Computed values

crystal; symmetry; case; method; result
Zr2WTiTe8; P-1; Sc substituting for Zr, 1 in 6; OFR2; N(E) within ~0.4 eV of E_F 0.518 states/eV per atom
monoclinic La4NiPd3Zn2; Cm; -; HSE06; "N(E) within ~0.4 eV of E_F 0.561 states/eV per atom; energy relative to the composition-weighted average of La2Ni2Zn and La2Pd2Zn in their Immm forms 3.118 meV/atom"
monoclinic Co2PdNi6; C2/m; point defect Pd(Ni)^0 (next to 3 Co and 9 Ni), 36-site supercell; PBEsol; "N(E) within ~0.4 eV of E_F 1.276 states/eV per atom; degree of spin polarisation around E_F -66.79 %; total spin magnetic moment of the cell 30.16 μB; largest local spin magnetic moment μ_spin 1.810 μB"
rhombohedral Mg3Ag4Al; R-3m; -; r2SCAN+rVV10; N(E) within ~0.4 eV of E_F 0.249 states/eV per atom
orthorhombic Ta2VRu5; Pbam; -; revTPSS; N(E) within ~0.4 eV of E_F 0.546 states/eV per atom
monoclinic La4SnAsS2; P2/m; -; r2SCAN+SOC; N(E) within ~0.4 eV of E_F 0.330 states/eV per atom
TiNbAlN; P-6m2; neutral Al vacancy (next to 6 Al and 6 Nb), 32-atom cell; HSE06; N(E) within ~0.4 eV of E_F 0.369 states/eV per atom
tetragonal TiCu6GeSe8; I-4m2; point defect P(Se) (next to 3 Cu and 1 Ti), on 1 of 16 sublattice sites; PBEsol; N(E) within ~0.4 eV of E_F 0.545 states/eV per atom
orthorhombic KNp2Se6; Immm; -; GAM; "N(E) within ~0.4 eV of E_F 1.097 states/eV per atom; degree of spin polarisation around E_F 90.03 %; largest local spin magnetic moment μ_spin 3.634 μB"
tetragonal USbS; P4/nmm; point defect Ti(U), on 1 of 8 sublattice sites; r2SCAN; "N(E) within ~0.4 eV of E_F 0.724 states/eV per atom; degree of spin polarisation around E_F 63.57 %; total spin magnetic moment of the cell 19.98 μB; largest local spin magnetic moment μ_spin 2.563 μB"
trigonal Ti8Al2C3N3; P3m1; point defect O(N) (site 2 of 3), doped with 11.1% oxygen; r2SCAN; N(E) within ~0.4 eV of E_F 0.400 states/eV per atom
triclinic Y6Ag6Al15Ge; P1; -; N12; N(E) within ~0.4 eV of E_F 0.386 states/eV per atom